Calculated properties

Q: What does PBEsol give for B2 CuZr?
A: The atomic volume is 17 A^3/atom.

Q: What does PBEsol give for hexagonal Pt₆HfSi₂ (space group P-6) (at 9 GPa)?
A: The atomic volume is 15 A^3/atom.

Task: estimate the r2SCAN+D3(BJ) result for tetragonal SrCa₂F₆ (space group I4/mmm) (+2% biaxial strain in the (001) plane).
Answer: atomic volume 15 A^3/atom

Q: What does PET-OMAD-S (machine-learned potential) give for trigonal ordered Cd₀.₅Zn₀.₅Se₀.₅Te₀.₅ (space group P3m1) (+1.6% uniaxial strain along [11-20])?
A: The atomic volume is 28 A^3/atom.